Pb7S5Se2 (#139) was studied in r2SCAN meta-GGA, where its lattice constant a equals 4.269 Å and its lattice constant c equals 42.21 Å.
Mn4GeS8 (F-43m) was studied in DFT (PBEsol), where its elastic constant C44 equals 54.25 GPa, its largest spin moment on one atom equals 0.969 μB, its Poisson's ratio (Hill average) equals 0.269, its longitudinal speed of sound in a polycrystal equals 5.783 km/s, its transverse speed of sound in a polycrystal equals 3.249 km/s and its elastic Debye temperature equals 432.2 K.
Ce2GeBr2 (#164) was studied in rev-vdW-DF2, where its theoretical band gap equals 0.00 eV.
Ga substituting for Si (4-fold site) in PuPt2Si2 (P4/nmm) (25% Ga) was studied in AM05 (remark: not the ground state), where its density of states within about 0.4 eV of the Fermi level equals 1.831 states/eV per atom, its spin polarisation near the Fermi level equals 70.95 %, its net spin moment of the cell equals 10.45 μB and its largest spin moment on one atom equals 5.042 μB.
Within r2SCAN meta-GGA, CuIrS2 (#11) is found to have a bulk modulus of 112 GPa.
the (11-20) Sc2SbTe surface (#166) (film thickness 6.2 Å) was studied in PET-MAD-S 1.6 (machine-learned potential), where its surface energy equals 1.01 J/m².
Within r2SCAN+rVV10, V substituting for Mo (site 2 of 3) in TaMo3Se6Te2 (P3m1) (1 in 9) is found to have a substitution energy of -0.05 eV.
Within HSE06 hybrid DFT, Hf substituting for Zr in ZrCuGa (F-43m) (1 in 8) is found to have a density of states within about 0.4 eV of the Fermi level of 0.178 states/eV per atom.